{"formula": "Fm-3m TbTe(100) on Pnma MgB4(100)", "xc": "r²SCAN+rVV10", "remark": "this method failed a lab check: work of separation", "work of separation [J/m²]": 1.51}
{"formula": "Cmcm TiSi2(010) on Pa-3 MgTe2(100)", "xc": "r²SCAN+rVV10", "remark": "this method failed a lab check: work of separation", "work of separation [J/m²]": 1.28}
{"formula": "InP(110)/CuAlTe2(110) stack", "xc": "r²SCAN+rVV10", "work of separation [J/m²]": 1.37, "shortest distance across [Å]": 2.22, "interface dipole [eV]": -0.08}
{"formula": "Be(0001) bonded to CoSi(001) (FeSi type)", "xc": "r²SCAN+rVV10", "work of separation [J/m²]": 3.06, "work of adhesion (at most twice the metal's surface energy) [J/m²]": 3.06, "contact angle [degrees]": 58, "spacing [Å]": 1.74}
{"formula": "Li3N(11-20)/Ba3Nb2O8(01-12) stack", "xc": "r²SCAN+rVV10", "work of separation [J/m²]": 1.34, "shortest distance across [Å]": 1.89, "interface dipole [eV]": 1.06}
{"formula": "Rh(111) bonded to SnO(001) (litharge type)", "xc": "r²SCAN+rVV10", "remark": "this method failed its lab check", "work of separation [J/m²]": 2.25, "work of adhesion (at most twice the metal's surface energy) [J/m²]": 2.25, "contact angle [degrees]": 99}
{"formula": "Ag(001) bonded to AlF3(11−20) (rhombohedral trifluoride type)", "xc": "r²SCAN+rVV10", "remark": "this method failed a lab check: a work of adhesion's change between two substrates", "work of separation [J/m²]": 0.30, "work of adhesion (at most twice the metal's surface energy) [J/m²]": 0.30, "contact angle [degrees]": 140}
{"formula": "Ba2ZrS4(110)/KTbS2(0001) stack", "xc": "r²SCAN+rVV10", "work of separation [J/m²]": 0.23, "shortest distance across [Å]": 3.34, "interface dipole [eV]": 2.30}